Computed values

* tetragonal ZnBaSb2 (space group I4/mmm): r²SCAN+rVV10 bulk modulus 44 GPa
* hexagonal Al2Ba (space group P6/mmm): r2SCAN meta-GGA bulk modulus 39 GPa
* K4CdP2 (space group R-3m): r²SCAN+rVV10 bulk modulus 19 GPa
* MgV2Rh4Pd5 (space group P4/mmm): r2SCAN meta-GGA bulk modulus 205 GPa